Crystal	Symmetry	System	Method	Result
Bi6SeO12	R-3, no. 148	-	Boltzmann equation in r2SCAN	share of the lattice thermal conductivity that is tunnelling between modes at 300 K by the Boltzmann equation in r2SCAN 26.19 %; ratio of the lattice thermal conductivity in r2SCAN at 300 K in the best direction to that in the worst 1.69; lattice thermal conductivity in r2SCAN at 300 K in the worst direction 1.37 W/(m K); mean width of the phonons, as a share of their frequency, in r2SCAN at 300 K 4.7 %; mean lattice thermal conductivity at 300 K by the Boltzmann equation in r2SCAN 1.68 W/(m K)
Mg2InAsN4	Pmn21, no. 31	temperature: 300, grain: 20, mass of: As, mass: 121.8	Boltzmann equation in the hybrid HSE06, with As's mass set to 121.8	mean lattice thermal conductivity at 300 K by the Boltzmann equation in HSE06, with one element's mass changed 41.33 W/(m K); lattice thermal conductivity in its best direction at 300 K by the Boltzmann equation in HSE06, with one element's mass changed 47.85 W/(m K); lattice thermal conductivity in its worst direction at 300 K by the Boltzmann equation in HSE06, with one element's mass changed 31.69 W/(m K); ratio of the best direction's lattice thermal conductivity to the worst's at 300 K by the Boltzmann equation in HSE06, with one element's mass changed 1.51; mean lattice thermal conductivity with one isotope of each element at 300 K by the Boltzmann equation in HSE06, with one element's mass changed 41.93 W/(m K); mean width of the phonons, as a share of their frequency, at 300 K by the Boltzmann equation in HSE06, with one element's mass changed 0.52 %